Nb in place of one Ir atom 3.5 Å below the Si-terminated IrSi(011) surface, axes b < a < c / rev-vdW-DF2 / h_Nb above the clean-surface top atomic plane: -3.31 Å / distance of Nb from the ideal lattice position: 0.21 Å / distance from the niobium atom to its nearest silicon neighbor: 2.59 Å / distance from the niobium atom to its nearest iridium neighbor: 2.69 Å / QTAIM charge of Nb: 1.18 e / largest shift in a host atom's position: 0.29 Å
Nb substituting for one Ti atom at a depth of 0.8 Å in Si/Ti-terminated TiSi(210), axes b < c < a / rev-vdW-DF2 / h_Nb above the clean-surface top atomic plane: -0.86 Å / distance of Nb from the ideal lattice position: 0.03 Å / distance from the niobium atom to its nearest silicon neighbor: 2.52 Å / distance from the niobium atom to its nearest titanium neighbor: 3.14 Å / QTAIM charge of Nb: 0.74 e / largest shift in a host atom's position: 0.04 Å
Si-terminated C49-TiSi<sub>2</sub>(021) with one Ti atom 4.5 Å below the surface replaced by Nb, axes a < c < b / rev-vdW-DF2 (remark: the real surface would probably be partly covered by its own adatoms) / h_Nb above the clean-surface top atomic plane: -4.45 Å / distance of Nb from the ideal lattice position: 0.02 Å / distance from the niobium atom to its nearest silicon neighbor: 2.61 Å / QTAIM charge of Nb: 0.78 e / largest shift in a host atom's position: 0.04 Å
single Nb_Ni substitutional defect in the first atomic layer of ferromagnetic Ni(100) / rev-vdW-DF2 / h_Nb above the clean-surface top atomic plane: 0.18 Å / distance of Nb from the ideal lattice position: 0.18 Å / distance from the niobium atom to its nearest nickel neighbor: 2.48 Å / QTAIM charge of Nb: 1.06 e / change in the slab's magnetic moment: -4.5 Bohr magnetons / largest shift in a host atom's position: 0.03 Å